compound & symmetry & functional & energy of mixing from FeNiB2 and FePdB2 in the Pmn21 structure [meV/atom] \\
\hline
Fe4Ni3PdB8 & Cm & PBE & 19.23 \\